r2SCAN+rVV10 predicts that pyridine adsorbed on InP(100)-(2×2), ending in P dimers with one H each (coverage 0.72 × 10¹⁴ cm⁻², molecular state) has a closest bonding distance of adsorbate N to surface In of 2.58 Å.